{"formula": "polar orthorhombic hafnium dioxide", "sg": "Pca2₁, #29", "case": "fluorine dopant on an oxygen site adjacent to a fluorine dopant on an oxygen site, charge +1, spin 1/2, on the O site with 3 Hf at a mean 2.10 Å and the O site with 3 Hf at a mean 2.10 Å, about C1 symmetry, nucleus: F with 3 Hf at 2.17 to 2.34 Å, part of the defect, 2.17 Å from the atom with the most spin", "xc": "PBEsol on HSE06 geometries", "remark": "this charge is never the stable one; the electron may be partly the host's own; in a test radical the isotropic part was over 25% off the all-electron value", "a_iso(¹⁹F) [MHz]": 13.5, "anisotropic ¹⁹F hyperfine constant b (A∥ = a + 2b) [MHz]": 4.61}
{"formula": "HfZrO4", "sg": "Pc", "case": "F on O's site next to La on Hf's site, polar orthorhombic phase, Hf and Zr in alternate (001) planes, charge +1, spin 1/2, on the O site with 1 Hf and 2 Zr at a mean 2.11 Å, about C1 symmetry, nucleus: F with 2 Zr at 2.12 to 2.21 Å and 1 La at 2.45 Å, part of the defect, 3.41 Å from the atom with the most spin", "xc": "HSE06", "remark": "a lower, rearranged state exists; in a test radical the isotropic part was over 25% off the all-electron value", "a_iso(¹⁹F) [MHz]": 0.35, "anisotropic ¹⁹F hyperfine constant b (A∥ = a + 2b) [MHz]": 1.35}